DFT results

We ran DFT (r2SCAN) on a neutral Al vacancy in Au3Al2 [Pnma] (Al-rich) and found that its formation enthalpy is 1.24 eV. When a (11-20)-oriented CaHfO3 surface [#161] is calculated with DFT (r2SCAN), the ionisation energy is 6.18 eV. When B4WY [#55] is calculated with hybrid DFT (HSE06), the calculated smallest direct gap is 0.55 eV and the bandgap calculated with spin–orbit coupling (SOC) is 0.44 eV. Measurements on InLiTe2 (I-42d) find a band gap of 1.46 eV (chalcopyrite). We ran r²SCAN+rVV10 on chalcopyrite InLiTe2 and found that its calculated smallest direct gap is 1.93 eV. We ran r²SCAN+rVV10 on a (100)-oriented Eu surface [#67] and found that its γ_surf is 0.58 J/m^2. When Li4Ti7O16 [Pnnm] is calculated with r²SCAN+U, the magnetic moment is 0.00 Bohr magnetons per atom. We ran r²SCAN+rVV10 on Ce2Cu4Ge4Sr [#71] and found that its calculated band-gap energy is 0.00 eV. We ran derived from HSE06, and from the study of a defect (r²SCAN, against HSE06's band edges) on a substitutional fluorine impurity at the oxygen site (FO) in INdO5 [#15] and found that its ionised-donor formation energy ΔEf at the CB minimum is 2.23 eV. When Cr8Fe3MgO16 [#115] is calculated with hybrid DFT (HSE06), the calculated band-gap energy is 2.81 eV. When AsLiNiO4 [#62] is calculated with DFT (r2SCAN), the V/N is 10.5 Å3/atom. When a neutral Pb vacancy in Ba2PbO4 [Pbam] (Pb-rich) is calculated with DFT (r2SCAN), the formation enthalpy is 6.33 eV. When B3O6Sb [#5] is calculated with HSE06 with spin-orbit coupling, the calculated band-gap energy is 5.29 eV. When chlorine at an interstitial site (Cl_i) in stannite Cu2HgSnTe4 is calculated with the study of a defect (r²SCAN, against HSE06's band edges), the defect formation enthalpy at mid-gap EF under the growth conditions most favourable to the defect is 1.90 eV and the energy to form the interstitial from its elemental reservoir at a mid-gap Fermi level is 0.42 eV. Experimentally, CaNb2O6 (orthorhombic, Pbcn) has a density of 4.7 g/cm³ (single crystal, directly measured, not X-ray, direct density measurement). When CaNb2O6 [Pmma] is calculated with hybrid DFT (HSE06), the calculated smallest direct gap is 4.14 eV, the bandgap calculated with spin–orbit coupling (SOC) is 3.70 eV, the mass density is 4.05 g/cm³ and the energy above the lowest-energy combination of other phases is 62 meV/atom. When Ge16Hf15Ir [#8] is calculated with DFT (PBEsol), the magnetic moment is 0.00 Bohr magnetons per atom. When a (312)-oriented Ni4Si7Ti4 surface [#139] is calculated with RPBE, the DFT-RPBE adsorption energy E_ads of H is -0.62 eV.